Simulation summary

We ran r2SCAN on AlPd12Y3 in P4/mmm, no. 123 and found that its formation energy per atom is -0.81 eV atom⁻¹.

We ran r2SCAN on Sr3CuSn3 in C2/m and found that its formation energy per atom is -0.64 eV atom⁻¹.

We ran r2SCAN on Rh3PtZn4 in P4/mmm and found that its formation energy per atom is -0.50 eV atom⁻¹.

When C4H8BrNO2 in P212121, no. 19 is calculated with r2SCAN+rVV10, the formation energy per atom is -0.46 eV atom⁻¹.

We ran r2SCAN+U on CoCuMg14O16 in Pmmm, no. 47 and found that its formation energy per atom is -2.78 eV atom⁻¹.

We ran r2SCAN+U on Ba2Mn4O11Y2 in Cmmm, no. 65 and found that its formation energy per atom is -2.80 eV atom⁻¹.

We ran r2SCAN on Cu3Ga7 in Im-3m, no. 229 and found that its formation energy per atom is -0.01 eV atom⁻¹.

When FrGdO2 in P63/mmc, no. 194 is calculated with r2SCAN, the formation energy per atom is -2.72 eV atom⁻¹.

We ran r2SCAN+rVV10 on (C6H8N4)I2 in C2/m, no. 12 and found that its formation energy per atom is -0.07 eV atom⁻¹.

We ran r2SCAN on Al2S3 in C2/m and found that its formation energy per atom is -1.22 eV atom⁻¹. In the lab, Al2S3 (P61) shows a formation enthalpy of -724 kJ/mol (single crystal, 298 K).

When C16H12N2O in P21 is calculated with r2SCAN+rVV10, the formation energy per atom is -0.04 eV atom⁻¹.

When Ba2NiAsN in P4/mmm is calculated with r2SCAN, the formation energy per atom is -0.81 eV atom⁻¹.

We ran r2SCAN on AcO6SbZr in P-31c, no. 163 and found that its formation energy per atom is -2.94 eV atom⁻¹.

When CsRb2As in P63/mmc is calculated with r2SCAN+rVV10, the formation energy per atom is -0.40 eV atom⁻¹.

We ran r2SCAN on NbReSi in P-62m, no. 189 and found that its formation energy per atom is -0.56 eV atom⁻¹.

When Al6Ru5Zn in Immm, no. 71 is calculated with r2SCAN, the formation energy per atom is -0.71 eV atom⁻¹.

When C15H14FNO2 in P-1 is calculated with r2SCAN+rVV10, the formation energy per atom is -0.21 eV atom⁻¹.

We ran r2SCAN on C2SY6 in C2/m, no. 12 and found that its formation energy per atom is -0.77 eV atom⁻¹.

When As2RuSc6 in P-62m, no. 189 is calculated with r2SCAN, the formation energy per atom is -0.89 eV atom⁻¹.

When Al5CaCu2 in Immm, no. 71 is calculated with r2SCAN, the formation energy per atom is -0.32 eV atom⁻¹.

We ran r2SCAN+U+rVV10 on CdI6Mn2 in C2/m, no. 12 and found that its formation energy per atom is -0.72 eV atom⁻¹.

When EuO16Pt2S4 in C2/m, no. 12 is calculated with r2SCAN, the formation energy per atom is -1.42 eV atom⁻¹.

We ran r2SCAN+rVV10 on La6MnSb2 in P-62m, no. 189 and found that its formation energy per atom is -0.70 eV atom⁻¹.

We ran r2SCAN on Mg5Ag2Ga2 in C2/m and found that its formation energy per atom is -0.11 eV atom⁻¹.